Within r²SCAN, rock-salt barium monoxide (temperature: 300, carriers: electrons, doping: 19) is found to have a polar phonon's effective energy of 49 meV and a longitudinal modulus, as AMSET was given it of 127 GPa.